Calculations on ordered Mg3Ga0.5Al0.5 (space group P4/mmm) with OFR2 yield a density of states within about 0.2 eV of the Fermi level of 0.388 states/eV per atom. Calculations on Ga1 Mn1 Pd2 (space group Fm-3m) with hybrid DFT (HSE06) yield a density of states within about 0.2 eV of the Fermi level of 0.327 states/eV per atom, a spin polarisation near the Fermi level of -13.20 % and a largest spin moment on one atom of 4.322 μB.